With DFT-r2SCAN, we obtain for Mg5STe4 (R3m) an electron effective mass m* of 0.28 mₑ.
Calculations on Ba<sub>2</sub>O<sub>9</sub>Sn<sub>3</sub>Sr (P4/mmm, no. 123) with SevenNet-l3i5 (machine-learned potential) yield a volume of 14.4 Å^3/atom.
Calculations on Mg2SnGeO6 (R3) (+1% uniaxial strain along [11-20]) with DFT-PBE yield a calculated energy gap of 2.97 eV.
With LDA (VWN), we obtain for body-centered cubic Au (remark: doubtful) a mean density of states in a window of roughly ±0.2 eV centred on E<sub>F</sub> of 0.277 states/eV per atom.